DFT results

Compound  Space group  System  Method  Remark  Result
a-SiO2 (4.1 OH/nm²)  -  reaction (O)2Zr(NMe2)2* + H2O → (O)2Zr(NMe2)(OH)* + HNMe2 (co-reactant's ligand exchange; following O-H* + Zr(NMe2)4 → O-Zr(NMe2)3* + HNMe2 and then O-H* + O-Zr(NMe2)3* → (O)2Zr(NMe2)2* + HNMe2; the grafted Zr is bonded to two O and one OH of the surface), 1.45 nm² supercell  r²SCAN+rVV10  one patch of a glass that a learned potential made  Zr-O distance at the transition state (a bond that the reaction forms) 2.38 Å; H-O distance at the transition state (a bond that the reaction forms) 2.15 Å; H-N distance at the transition state (a bond that the reaction forms) 1.63 Å; O-H distance at the transition state (a bond that the reaction breaks, shorter of two) 0.97 Å; O-H distance at the transition state (a bond that the reaction breaks, longer of two) 1.03 Å; Zr-N distance at the transition state (a bond that the reaction breaks) 2.13 Å
monoclinic HfO2  P2_1/c  complex formed by a vacancy on the O sublattice and Sc replacing Hf (V_O–Sc_Hf), charge +2, spin 1/2, on the O site with 3 Hf at a mean 2.08 Å, about C1 symmetry, nucleus: Sc with 6 O at 2.04 to 2.17 Å, part of the defect, 2.17 Å from the atom with the most spin  PBEsol on HSE06 geometries  -  net spin on the atom (in its Voronoi cell) -0.008 electrons